First-principles data

With HISS, we obtain for a (0 0 1)-oriented Ge4 Sn3 surface in No. 12 (12.8 Å film, hydrogen-capped) a theoretical smallest direct gap of 1.371 eV.